DFT results

Calculations on the (10-10) surface of Y2NO (R-3m) (9.8 Å film) with DFT-PBEsol yield a work function of 3.52 eV.
With DFT-PBEsol, we obtain for the (100) surface of orthorhombic Ag7Cu (#65) (t_film = 11.7 Å) a work function of 4.33 eV.
Calculations on a slab model of the (100) surface of Mo4TaW4 (~10 Å thick, indexed on the ordered crystal's axes, outermost Mo replaced by Nb) with DFT (r2SCAN) yield a work function of 4.03 eV.
Calculations on the (110) surface of tetragonal PdPt2 (#139) (t_film = 7.8 Å) with MS-B86bl yield a work function of 5.32 eV.
With DFT (LDA), we obtain for the (100) surface of tetragonal Ca2InIr2 (#127) (t_film = 6.9 Å) a work function of 2.49 eV.
Calculations on the (001) surface of monoclinic Al2Sc3Zn4 (#12) (t_film = 14.5 Å) with N12 yield a work function of 3.49 eV.
With DFT-PBEsol, we obtain for the (11-20) surface of trigonal ordered Hf0.5Ti0.5As0.5P0.5 (#164) (t_film = 9.0 Å) a work function of 4.14 eV.
Calculations on the (100) surface of tetragonal IrZn8 (#139) (t_film = 12.2 Å) with DFT (r2SCAN) yield a work function of 4.01 eV.
With DFT (r2SCAN), we obtain for the (010) surface of monoclinic MoTi4 (#11) (t_film = 8.7 Å) a work function of 4.21 eV.
With DFT-PBEsol, we obtain for the (101) surface of tetragonal HfPd4Zn5 (#123) (t_film = 9.1 Å) a work function of 4.41 eV.
Calculations on the (100) surface of tetragonal IrNiSi (#129) (t_film = 12.2 Å) with DFT-PBEsol yield a work function of 5.21 eV.
With DFT (r2SCAN), we obtain for the (11-20) surface of hexagonal N2SSbTi4 (#187) (t_film = 7.9 Å) a work function of 3.83 eV.
With DFT (LDA), we obtain for the (0001) surface of trigonal Al2Ni2Zn (#164) (t_film = 14.6 Å) a work function of 4.32 eV.
With DFT-PBEsol, we obtain for a slab model of the (11-20) surface of Hf2N3Y (~10 Å thick, indexed on the ordered crystal's axes, outermost Y replaced by La) a work function of 2.68 eV.
Calculations on the (100) surface of Mn4Co3Ni (I4/mmm) (6.0 Å film) with DFT (r2SCAN) yield a work function of 4.40 eV.
Calculations on the (11-20) surface of Si4CGe3 (P3m1) (5.5 Å film) with vdW-DF2 yield a work function of 5.06 eV.